Computed values

crystal & symmetry & system & method & remark & result \\
\hline
Cd2ZnSe3 & - & (110) film, about 8 Å thick ({21-30} on the underlying hexagonal axes), with S for the outermost Se & r2SCAN meta-GGA & - & CBM depth below vacuum 3.9 eV \\
tetragonal ordered Hf0.5Ti0.5Al & P4/mmm & Zr on the Hf site, 1 in 8 & r2SCAN+SOC & doubtful: it includes the strain energy of another functional's geometry & ΔE_sub -0.2 eV \\
orthorhombic barium zirconium titanium oxide Ba3ZrTi2O9 & Amm2 & H on the O site (next to 1 Ti), 1 in 18 & N12-SX & doubtful: a hybrid seldom loses a moment, so this one has probably kept a false state from its start & calculated largest eigenvalue gap in the neighborhood of the Fermi level 3.267 eV; calculated E_LUMO − E_HOMO 0.000 eV; net spin magnetization integrated over the cell 0.000 Bohr magnetons; largest on-site spin moment 0.071 Bohr magnetons \\
rhombohedral nickel carbide & - & Al on the Ni site, 4.17% Al & HISS & - & electronic density of states near the Fermi level (within about 0.4 eV) 0.295 states/eV per atom \\
TiNbGe & I4/mmm & W substituting for Nb, 1 in 10 & r2SCAN meta-GGA & - & cell length a 3.774 Å; c 14.23 Å; average nearest-neighbor distance at the 12-coordinate dopant site 2.834 Å; volume change per atom -0.456 % \\
monoclinic indium gallium aluminum antimonide In3Ga2AlSb6 & P2 & neutral antisite Al on the Ga sublattice, 24-atom cell, from the pure elements & SevenNet-l3i5 (machine-learned potential) & - & E_f -0.1 eV \\
trigonal Ti-Ni-Cu-Al compound Ti2Ni3CuAl2 & P3m1 & Ag on the Ni site (next to 3 Al, 1 Cu, 3 Ni and 4 Ti), 1 in 12 & r2SCAN meta-GGA & - & cell length a 4.047 Å; c 7.618 Å; average nearest-neighbor distance at the 11-coordinate dopant site 2.649 Å; volume change per atom 1.920 % \\
La2IrAg & R-3m & (11-20) surface, 4.2 Å film & HSE06 hybrid DFT & - & electronic density of states near the Fermi level (within about 0.2 eV) 0.496 states/eV per atom \\
rhombohedral ordered Cs0.25Li0.75Ta0.75Nb0.25S3 & R-3 & - & r2SCAN meta-GGA & doubtful: the cell and its end members may not have kept one structure & ΔE_mix vs. Im-3 CsLi3Ta4S12 and Im-3 CsLi3Nb4S12 -0.278 meV/atom \\
zeta-Cu10Sn3 & P63/m & Ge on the Sn site, 1 in 6 & r2SCAN meta-GGA & - & ΔE_sub 0.2 eV \\
monoclinic GeSi4C2 & Cm & Al on the Si site (site 5 of 8), 1 in 24 & BEEF-vdW & - & electronic density of states near the Fermi level (within about 0.4 eV) 0.193 states/eV per atom \\
orthorhombic Zr-Au compound ZrAu3 & Pmmn & neutral vacancy on the Au sublattice (site 1 of 2), 32-atom cell, Zr-rich & PET-OMAD-S (machine-learned potential) & - & E_f 0.7 eV \\